r²SCAN with spin–orbit coupling run on SrTiO3 (R-3c), electrons finished: highest power factor normalised by the relaxation time at 300 K = 27 ×10¹⁰ W/(m K² s), highest power factor normalised by the relaxation time at 600 K = 70 ×10¹⁰ W/(m K² s), highest power factor normalised by the relaxation time at 900 K = 110 ×10¹⁰ W/(m K² s)
HSE06 with spin–orbit coupling run on CaTiGeO5 (C2/c), holes finished: highest power factor normalised by the relaxation time at 300 K = 24 ×10¹⁰ W/(m K² s), highest power factor normalised by the relaxation time at 600 K = 39 ×10¹⁰ W/(m K² s), highest power factor normalised by the relaxation time at 900 K = 42 ×10¹⁰ W/(m K² s)